Calculated properties

Stillinger-Weber (force field) gives zinc-blende ZnSe (F-43m) ((001) plane strained biaxially by +3.6%, remaining dimensions unchanged) an E_strain of 26.60 meV atom⁻¹ and an average in-plane stress (tensile positive) of 5.073 GPa.